{"formula": "Ti2Ir", "sg": "I4/mmm", "xc": "GGA-PBEsol", "remark": "without LO-TO splitting", "highest zone-center phonon frequency [cm-1]": 358}
{"formula": "FeB-type manganese monoboride", "case": "(100) plane strained biaxially by -2%", "xc": "PET-OMat-S (machine-learned potential)", "remark": "without LO-TO splitting", "highest zone-center phonon frequency [cm-1]": 792}
{"formula": "Ba2Ir2CuRhB4", "sg": "C222", "xc": "r²SCAN", "remark": "without LO-TO splitting", "highest zone-center phonon frequency [cm-1]": 640}
{"formula": "BaMnSi", "sg": "P4/nmm", "xc": "rVV10", "remark": "without LO-TO splitting", "highest zone-center phonon frequency [cm-1]": 352}